Calculated properties

* alpha-gallium(III) nitride, manganese dopant on a gallium site, neutral charge state, spin moment 4 μB, defect density 1×10²⁰ cm⁻³: PBEsol (partly with r2SCAN force constants) + T-matrix and Boltzmann transport (remark: the same calculation in r2SCAN missed its lab check; leaves out scattering by the defect's spin or reorientation; from a small supercell, whose images affect the defect strongly; sensitive to a small gap between the defect's levels) in-plane (⊥ c) lattice thermal conductivity at 300 K 135 W/(m·K), phonon thermal conductivity parallel to the c-axis at T = 300 K 128 W/(m·K)
* c-boron monoarsenide, titanium dopant on a boron site, q = 0, S = 1/2, Ti displaced from the lattice site, akin to an interstitial–vacancy complex, defect density 1e20 cm⁻³: PBEsol (partly with r2SCAN force constants) + T-matrix and Boltzmann transport (remark: the same calculation in r2SCAN missed its lab check; leaves out scattering by the defect's spin or reorientation; rough, as its electronic state depends on the k-points; sensitive to a small gap between the defect's levels) lattice thermal conductivity at 300 K with a boundary scattering length of 20 nm 13.1 W/(m·K), lattice thermal conductivity at 300 K with a boundary scattering length of 100 nm 23.8 W/(m·K), lattice thermal conductivity at 300 K with a boundary scattering length of 1000 nm 34.4 W/(m·K)
* 3C-SiC [F-43m], Te on C's site, charge +1, 1 unpaired electron, no free-carrier scattering, 1e20 defects/cm³: r2SCAN + T-matrix and Boltzmann transport (remark: this method missed its lab check on dopants that give free carriers; leaves out scattering by the defect's spin or reorientation; may not be converged in the phonon mesh) κL (300 K, defect mass perturbation only) 190 W/(m·K)
* α-aluminium oxide [R-3c], magnesium interstitial defect, defect charge +2, conc. 1E20 cm-3, w/o free-carrier scattering, directional avg.: r2SCAN + T-matrix and Boltzmann transport (remark: this method missed its lab check on dopants that give free carriers; the defect's scattering is probably a little low) lattice thermal conductivity at 300 K with defect scattering from force-constant changes only (defect mass neglected) 32.4 W/(m·K)